Crystal  Case  Method  Remark  Result
pristine am-InGaZnO₄ surface  surface Ga atom (bonded to H and 3 O; 1.9 Å below the adsorbate-free surface's top heavy atom) beside reacted trisilylamine (split into H8NSi3 (on O and Zn) and H (on Ga)), at a coverage of 0.86/nm²  r2SCAN ΔSCF on r2SCAN+rVV10 geometries  its lab check passed, but had no case like this; one small patch, and a learned potential made the glass; other products may be lower  gallium 2p3/2 core-electron binding energy shift (ΔCEBE) from the same level in the substrate -0.02 eV; initial-state part of BE(Ga 2p3/2) − BE(substrate Ga 2p3/2) -0.08 eV; final-state relaxation term in BE(Ga 2p3/2) − BE(substrate Ga 2p3/2) 0.06 eV
GaN(101̄0) (clean surface)  surface Ga atom (bonded to 3 N, and to C of the adsorbate; 0.2 Å above the adsorbate-free surface's top heavy atom) beside reacted InMe3 (split into CH3In (on Ga and N), CH3 (on N) and CH3 (on Ga)), at a coverage of 1.01/nm²  HSE06 ΔSCF on r2SCAN+rVV10 geometries  its lab check passed, but had no case like this; other products may be lower  gallium 2p3/2 core-electron binding energy shift (ΔCEBE) from the same level in the substrate -0.55 eV